Simulation summary

PET-OMat-S (machine-learned potential) run on La6As3TeSe2 [P-1], neutral As vacancy (site 2 of 2), 36-atom cell, from the pure elements finished: formation energy = 4.02 eV